Formula & Case & Functional & Remark & Result \\
\hline
amorphous In-Ga oxide (In:Ga = 3:1) & O atom (neighbours Ga at 1.86 Å (which has 5 O), In at 2.07 Å (5 O), In at 2.17 Å (6 O)), defect-free, quenched sample 4, 1 eV broadening, energy scale calibrated to ZnO's measured peak & r2SCAN with half a core hole & not checked against measurements; a learned potential made the glass & O K-edge absorption cross section at the 1st of 3 peaks 1.01 Mb; σ$_{peak}$ (O K-edge, 2nd of 3 peaks) 0.84 Mb; σ$_{abs}$ at the 3rd of 3 O K-edge peaks 0.67 Mb \\
the gas-phase dissociation AlOF2 → AlOF + F & - & CCSD(T)//ωB97X-D3(BJ) & not checked against measurements & BDE(0 K) 4.94 eV \\
molecular H$_{2}$ interstitial defect in amorphous InGaO (In/Ga = 2/1) & - & DD-PBE0 & a learned potential made the glass; not checked against measurements & site-to-site standard deviation of the lowest barrier for splitting H$_{2}$ into one metal-bonded hydrogen and a hydroxyl group in a single hop (sites beside voids, charge 0) 0.25 eV; H$_{2}$ migration barrier standard deviation (lowest single hop per site, over sites next to voids, defect charge 0) 0.37 eV \\
the reaction NH3* + O* → NH2* + OH* on Si-terminated IrSi(011) (axes b < a < c) & - & r2SCAN+rVV10//rev-vdW-DF2 & the same calculation in rev-vdW-DF2 missed its lab check; a lower minimum lies just before the saddle; the saddle is mainly another motion than the bond's breaking; the top lies below the separated reactants or products & E$_{TS}$ − E$_{IS}$, with the reactants adsorbed separately as the initial state -0.40 eV \\